{"compound": "carbon interstitial (C_i) in the vicinity of the Al2O3–4H-SiC(0001) interface", "system": "Si-face (0001) 4H-SiC/a-Al2O3 interface 1, 1.1 Å into the Al2O3, 1 Al + 2 O bonds when charged +2, 3 Al + 1 O bonds when charged -2", "method": "hybrid DFT (HSE06)", "remark": "one site in one model; includes a wider rearrangement of the stack; this method missed its lab check", "Fermi level above the amorphous Al2O3 VBM at which charge states +1 and 0 have equal formation energy [eV]": 3.29, "(+1/0) charge transition level below the CBM of amorphous Al2O3 [eV]": 2.15}